ωB97M-V without VV10//ωB97X-D3(BJ) run on gaseous ReO3Br, name: bromotrioxorhenium finished: dipole moment = 2.00 D
PBE0-D3(BJ) run on gaseous TiCl3Br finished: dipole moment = 0.22 D, HOMO energy = -9.16 eV, computed HOMO-LUMO gap = 5.48 eV, zero-point energy = 14.2 kJ/mol, standard entropy at 298 K = 372 J/(mol K), harmonic wavenumber of the strongest infrared band = 507 cm-1
PBE0-D3(BJ) run on gaseous [MoCp(CO)3]2 finished: dipole moment = 0.00 D, HOMO energy = -6.28 eV, computed HOMO-LUMO gap = 3.87 eV, zero-point energy = 585.3 kJ/mol, standard entropy at 298 K = 659 J/(mol K), harmonic wavenumber of the strongest infrared band = 2065 cm-1
PBE0-D3(BJ) run on gaseous AgCl(thf), thf: tetrahydrofuran finished: dipole moment = 10.26 D, HOMO energy = -6.74 eV, computed HOMO-LUMO gap = 5.78 eV, zero-point energy = 314.0 kJ/mol, standard entropy at 298 K = 403 J/(mol K), harmonic wavenumber of the strongest infrared band = 926 cm-1
PBE0-D3(BJ) run on gaseous Sn(dmae)2, dmae: 2-dimethylaminoethoxo finished: dipole moment = 0.01 D, HOMO energy = -5.58 eV, computed HOMO-LUMO gap = 5.37 eV, zero-point energy = 759.7 kJ/mol, standard entropy at 298 K = 524 J/(mol K), harmonic wavenumber of the strongest infrared band = 2993 cm-1
scalar-relativistic r2SCAN run on neutral Ar atom interacting with a neutral Ru atom in vacuum, μ < 0 if Ru is δ−, lowest-energy electronic solution found finished: dipole moment (0.25 Å apart) = -0.41 D, dipole moment (0.3 Å apart) = -0.06 D, dipole moment (0.35 Å apart) = -0.68 D, dipole moment (0.4 Å apart) = -2.23 D, dipole moment (0.45 Å apart) = 0.53 D, dipole moment (0.5 Å apart) = 0.35 D
PBE0-D3(BJ) run on gaseous PbF (remark: spin-orbit coupling is treated only roughly) finished: dipole moment = 3.49 D, HOMO energy = -4.76 eV, computed HOMO-LUMO gap = 1.79 eV, zero-point energy = 3.1 kJ/mol, standard entropy at 298 K = 250 J/(mol K), harmonic wavenumber of the strongest infrared band = 519 cm-1
PBE0-D3(BJ) run on gaseous BiMe2(NMe2) finished: dipole moment = 0.93 D, HOMO energy = -5.84 eV, computed HOMO-LUMO gap = 5.47 eV, zero-point energy = 401.0 kJ/mol, standard entropy at 298 K = 432 J/(mol K), harmonic wavenumber of the strongest infrared band = 3012 cm-1
scalar-relativistic r2SCAN run on an isolated pair of neutral Nb and Xe atoms, lowest electronic state found, positive if the Xe end is positive finished: dipole moment (1.4 Å apart) = -0.27 D, dipole moment (1.5 Å apart) = -0.55 D, dipole moment (1.6 Å apart) = -0.55 D, dipole moment (1.8 Å apart) = -0.36 D, dipole moment (2 Å apart) = 0.03 D, dipole moment (2.2 Å apart) = 0.54 D
ωB97M-V without VV10//ωB97X-D3(BJ) run on gaseous ZrCpF2, name: (cyclopentadienyl)difluorozirconium finished: dipole moment = 2.66 D
ωB97X-D3(BJ) run on gaseous RhH2(Me-amd)(CO)2, Me-amd: N,N'-dimethylacetamidinate finished: dipole moment = 2.48 D
ωB97M-V without VV10//ωB97X-D3(BJ) run on gaseous Nb(NtBu)Cl, name: (tert-butylimido)chloroniobium finished: dipole moment = 3.05 D